{"compound": "GaAs with Mg impurities at 10^20 cm⁻³, grown at 400 °C under conditions corresponding to 0.65 on a scale from anion-poor (0) to anion-rich (1)", "method": "VASP (PBEsol with hybrid band edges)", "remark": "in holes, at the solubility limit", "doping limit in cm⁻³ (log10)": 16.83}
{"compound": "MoS2, doped with 10^20.3 cm⁻³ Nb, grown at 700 °C with anion share 0.9", "method": "VASP (PBEsol)", "remark": "in holes, at the solubility limit", "doping limit in cm⁻³ (log10)": 20.78}
{"compound": "GaAs grown in a hydrogen ambient (10^−1 bar, 750 °C, anion share 0.6) with Be at a doping level of 10^16.1 cm⁻³ and given a post-growth anneal at 400 °C", "method": "VASP (PBEsol)", "remark": "in holes, at the solubility limit", "doping limit in cm⁻³ (log10)": 20.73}
{"compound": "Ga-doped Ge (10^19 cm⁻³) grown at 900 °C", "method": "VASP (PBEsol)", "remark": "in holes, at the solubility limit", "doping limit in cm⁻³ (log10)": 20.96}